Calculated properties

monoclinic AlO4W [#12], gap: HSE06, wavelength: 589, thickness: 500 / HSE06 (with r2SCAN's spin-orbit coupling added) / calculated E_g (with SOC) 2.33 eV / calculated offset of the smallest direct gap above the band gap in the presence of spin-orbit interaction 0.04 eV